Computed values

| crystal | space group | case | theory | remark | result |
|---|---|---|---|---|---|
| (110)-oriented cubic Sr₂InSn surface | Fm-3m | 5.6 Å film | DFT-PBEsol | doubtful | density of states within about 0.2 eV of the Fermi level 0.681 states/eV per atom |
| (110)-oriented tetragonal Mg₄CuO₅ surface | I4/mmm | 6.3 Å film | DFT-r2SCAN | - | magnetic moment 0.1 μB per atom |